First-principles data

With r²SCAN, we obtain for a substitutional zinc impurity at the aluminum site in magnesium aluminum oxide spinel [Fd-3m] (on 1 of 16 sublattice sites) a total magnetization of the cell of 1 μ_B and a largest on-site spin moment of 0.155 μ_B. With r²SCAN, we obtain for a neutral vacancy on the zirconium sublattice (site 1 of 2) in Zr<sub>3</sub>WN<sub>6</sub> [Cmc2<sub>1</sub>] (supercell size: 40 atoms) (remark: doubtful) a total magnetization of the cell of 4 μ_B. Calculations on a substitutional aluminum impurity at the iron site in FePO<sub>4</sub> (iron(III) phosphate) [C222<sub>1</sub>] (on 1 of 4 sublattice sites) with GGA-PBEsol (remark: not the ground state) yield a total magnetization of the cell of 15 μ_B and a largest on-site spin moment of 3.753 μ_B. With GGA-PBEsol, we obtain for a substitutional zinc impurity at the cobalt site in thortveitite-type cobalt(II) pyrophosphate (on 1 of 6 sublattice sites) a total magnetization of the cell of 15 μ_B and a largest on-site spin moment of 2.576 μ_B. Calculations on a substitutional zinc impurity at the indium site in K<sub>2</sub>TlInO<sub>4</sub> [P2/m] (on 1 of 4 sublattice sites) with GGA-PBEsol yield a total magnetization of the cell of 0.995 μ_B and a largest on-site spin moment of 0.146 μ_B. Calculations on Ga substituting for Cu in Na3Cu2SbO6 [C2/m] (1 in 6) with r²SCAN (remark: not the ground state) yield a total magnetization of the cell of 4 μ_B and a largest on-site spin moment of 0.591 μ_B. With PBEsol+D3, we obtain for a substitutional phosphorus impurity at the selenium site (site 1 of 2) in epsilon-indium monoselenide (on 1 of 16 sublattice sites) (remark: doubtful: the moment doesn't fit the electron count, so bands are partly filled on this k-mesh) a total magnetization of the cell of 0.555 μ_B and a largest on-site spin moment of 0.109 μ_B. With GGA-PBEsol, we obtain for a substitutional cadmium impurity at the silicon site (site 2 of 2) in 4H-silicon carbide [P6<sub>3</sub>mc] (on 1 of 16 sublattice sites) (remark: doubtful: the moment doesn't fit the electron count, so bands are partly filled on this k-mesh) a total magnetization of the cell of 0.623 μ_B and a largest on-site spin moment of 0.073 μ_B. With r²SCAN, we obtain for a substitutional mercury impurity at the indium site (site 1 of 2) in YSc<sub>3</sub>In<sub>2</sub>N<sub>6</sub> [C2] (with 25% mercury) a total magnetization of the cell of 1 μ_B and a largest on-site spin moment of 0.181 μ_B. Calculations on V substituting for Bi in Bi4Si3O12 [I-43d] (1 in 8) with r2SCAN+D3(BJ)-ATM yield a total magnetization of the cell of 2 μ_B and a largest on-site spin moment of 1.495 μ_B. With PBEsol+SOC, we obtain for a neutral In vacancy in ScIn2N3 [Immm] (30-atom cell) (remark: doubtful: the moment doesn't fit the electron count, so bands are partly filled on this k-mesh) a total magnetization of the cell of 1.641 μ_B, a largest on-site spin moment of 0.166 μ_B and a maximum magnitude of the site-projected orbital moment of 0.001 μ_B. With WC, we obtain for a substitutional selenium impurity at the nitrogen site (site 2 of 2) in beta-NaFeO2-type magnesium silicon nitride (with 6.25% selenium) a total magnetization of the cell of 1 μ_B and a largest on-site spin moment of 0.291 μ_B. Calculations on a Te_Cl center in tetragonal cesium silver indium chloride [I4/mmm, no. 139] (substitution level 1/18) with HLE17 yield a total magnetization of the cell of 1.022 μ_B and a largest on-site spin moment of 0.511 μ_B. Calculations on a neutral iodine-on-zinc antisite defect in ZnSbI [Cmcm] (supercell size: 30 atoms) with r2SCAN+D4 (remark: doubtful) yield a total magnetization of the cell of 0.254 μ_B and a largest on-site spin moment of 0.043 μ_B. With HSE, we obtain for a substitutional nitrogen impurity at the carbon site in TiSiC<sub>2</sub> [P-4m2] (on 1 of 16 sublattice sites) (remark: doubtful) a total magnetization of the cell of 0.000 μ_B and a largest on-site spin moment of 0.000 μ_B. With GGA-PBEsol, we obtain for a neutral O vacancy (site 1 of 3) in Sr2MnSi2O7 [P-421m] (48-atom cell) a total magnetization of the cell of 20 μ_B and a largest on-site spin moment of 4.070 μ_B. With MVS, we obtain for a substitutional gold impurity at the aluminum site (12-fold site) in Fe<sub>5</sub>Al<sub>8</sub> [I-43m] (on 1 of 16 sublattice sites) (remark: doubtful) a total magnetization of the cell of 18.5 μ_B. Calculations on Pb substituting for Sb in a sheet of CoSb2O3Br2 (12.5% Pb) with vdW-DF2 (remark: not the ground state) yield a total magnetization of the cell of 13 μ_B and a largest on-site spin moment of 2.586 μ_B. With r²SCAN, we obtain for a substitutional gold impurity at the tin site in 2H-tin(IV) sulfide (on 1 of 9 sublattice sites) (remark: doubtful) a total magnetization of the cell of 0.333 μ_B and a largest on-site spin moment of 0.099 μ_B. Calculations on a neutral germanium-on-vanadium antisite defect in half-Heusler VCoGe (supercell size: 24 atoms) with r2SCAN+rVV10 yield a total magnetization of the cell of 1 μ_B and a largest on-site spin moment of 0.140 μ_B. Calculations on a substitutional silicon impurity at the boron site in HZn<sub>2</sub>BO<sub>4</sub> [P2<sub>1</sub>] (with 12.5% silicon) with GGA-PBEsol yield a total magnetization of the cell of 1 μ_B and a largest on-site spin moment of 0.108 μ_B. With GGA-PBEsol, we obtain for a neutral F interstitial in Ba4P2S [I41/amd] (28-atom cell) a total magnetization of the cell of 0.934 μ_B. Calculations on FeGe5N6O3 [P1] (far pair) with LDA+U yield a total magnetization of the cell of 8 μ_B and a largest on-site spin moment of 3.675 μ_B. Calculations on Sc substituting for Ca in rock-salt CaO [Fm-3m] (12.5% Sc) with HSE (remark: doubtful) yield a total magnetization of the cell of 0.250 μ_B and a largest on-site spin moment of 0.114 μ_B. With SOGGA, we obtain for a substitutional nitrogen impurity at the oxygen site (4-fold site) in Ca<sub>2</sub>PtO<sub>4</sub> [Cmmm] (on 1 of 16 sublattice sites) a total magnetization of the cell of 1 μ_B and a largest on-site spin moment of 0.376 μ_B. Calculations on Sn substituting for Sb in CaZnSbH [R3m] (1 in 8) with r²SCAN (remark: doubtful: the moment doesn't fit the electron count, so bands are partly filled on this k-mesh) yield a total magnetization of the cell of 0.555 μ_B and a largest on-site spin moment of 0.109 μ_B. Calculations on a substitutional gold impurity at the cobalt site in Mn<sub>2</sub>CoAl [F-43m] (with 12.5% gold) with r²SCAN yield a total magnetization of the cell of 66 μ_B and a largest on-site spin moment of 3.794 μ_B. Calculations on a neutral Ca vacancy in PbFCl-type CaHCl [P4/nmm] (48-atom cell) with HSE yield a total magnetization of the cell of 2 μ_B. With r2SCAN+rVV10, we obtain for a substitutional strontium impurity at the magnesium site in MgVO<sub>2</sub> [C2/m] (on 1 of 8 sublattice sites) a total magnetization of the cell of 0.000 μ_B and a largest on-site spin moment of 2.316 μ_B. Calculations on a substitutional vanadium impurity at the cadmium site (next to 3 S and 1 Te) in MgCd<sub>2</sub>STe<sub>2</sub> [P3m1] (on 1 of 8 sublattice sites) with GGA-PBEsol (remark: doubtful: the moment doesn't fit the electron count, so bands are partly filled on this k-mesh) yield a total magnetization of the cell of 2.889 μ_B and a largest on-site spin moment of 2.231 μ_B. Calculations on a substitutional chromium impurity at the palladium site in PdSnF<sub>6</sub> [P-31c] (on 1 of 6 sublattice sites) with HSE (remark: doubtful: the cells may be in different spin or electronic states, so their differences needn't come from the stated change) yield a total magnetization of the cell of 6 μ_B. Calculations on a substitutional selenium impurity at the iodine site (4-fold site) in BaI<sub>2</sub> (barium iodide) [P31m] (on 1 of 18 sublattice sites) with optB88-vdW yield a total magnetization of the cell of 0.999 μ_B and a largest on-site spin moment of 0.385 μ_B.